Computed values

A Fe-for-Ru substitution (Fe_{Ru}) in L21 VRu₂Ga (substituted fraction x = 1/16) was studied in AM05 (remark: doubtful: it includes the strain energy of another functional's geometry), where its substitution energy equals 0.40 eV.
A Na-for-Ti substitution (NaTi) in TiPd₂ [I4/mmm] (substituted fraction x = 1/9) was studied in optB88-vdW (remark: doubtful: it includes the strain energy of another functional's geometry), where its substitution energy equals 2.50 eV.
An Al-for-In substitution (AlIn) in SrIr₂In₂ [I4/mmm] (substituted fraction x = 1/10) was studied in PBEsol, where its substitution energy equals -0.69 eV.
Sb substituting for Ta (next to 6 C) in TaNbCN [P3m1] (1 in 12) was studied in PBEsol, where its substitution energy equals 7.14 eV.
A Fe-for-Ni substitution (FeNi) in Ni₂PTe₂ [P6₃/mmc] (substituted fraction x = 1/12) was studied in r2SCAN+rVV10, where its substitution energy equals 0.64 eV.
Within HSE06, Bi substituting for Te (next to 2 Cd and 2 Hg) in Cd4HgS3Te2 [Cm] (1 in 6) (remark: doubtful: it includes the strain energy of another functional's geometry) is found to have a substitution energy of 1.90 eV.
Within vdW-DF-cx, a Re-for-Nb substitution (ReNb) in fergusonite LaNbO₄ [C2/c] (substituted fraction x = 1/4) (remark: doubtful: it includes the strain energy of another functional's geometry) is found to have a substitution energy of 5.21 eV.
Within HSE06, a Ca-for-Ba substitution (CaBa) (next to 6 Au and 12 Pt) in Ba₂Pt₅Au₅ [Pmmm] (substituted fraction x = 1/4) is found to have a substitution energy of 0.26 eV.
Within HSE06, a Cd-for-Ag substitution (CdAg) in AgAlSe₂ [P4̄m2] (substituted fraction x = 1/8) (remark: doubtful: it includes the strain energy of another functional's geometry) is found to have a substitution energy of 0.99 eV.
Within r2SCAN+rVV10, an As-for-Te substitution (AsTe) (site 2 of 2) in Pt₂S₂SeTe [P3m1] (substituted fraction x = 1/6) is found to have a substitution energy of -0.11 eV.
Within MACE-MPA-0 (machine-learned potential), a Co-for-Ge substitution (CoGe) (site 1 of 2) in GeS₂ [Fdd2] (substituted fraction x = 1/12) (remark: doubtful: it relaxed to a cell whose proportions differ from the given one's by over 8%) is found to have a substitution energy of 1.79 eV.
Within PBEsol, a Nb-for-Se substitution (NbSe) in Na₂H₄NiSe₂O₁₀ [P1̄] (substituted fraction x = 1/4) (remark: doubtful: two programs disagree under PBEsol) is found to have a substitution energy of -5.42 eV.
A Lu-for-Sc substitution (LuSc) in YScIn₂N₄ [C2/m] (substituted fraction x = 1/4) was studied in HSE06, where its substitution energy equals 0.21 eV.
Within LDA, a Cl-for-S substitution (ClS) (next to 4 Zn) in Mg₂Zn₃S₄Se [I4̄m2] (substituted fraction x = 1/12) (remark: doubtful: it includes the strain energy of another functional's geometry) is found to have a substitution energy of 1.83 eV.
An Au-for-Ir substitution (AuIr) in Nb₆IrNi [Pm3̄] (substituted fraction x = 1/4) was studied in LDA (remark: doubtful: it includes the strain energy of another functional's geometry), where its substitution energy equals 1.37 eV.
Within LDA, a Sn-for-In substitution (SnIn) (site 8 of 8) in Mg₂In₄Ga [P1] (substituted fraction x = 1/16) (remark: doubtful: it includes the strain energy of another functional's geometry) is found to have a substitution energy of -0.01 eV.